[DFT-PBE] Si3N2P2 (Pm), on the lattice of Ge3N2P2: mean distance to the nearest neighbour = 1.962 Å, mean distance from the Si site to its first shell of neighbours = 2.046 Å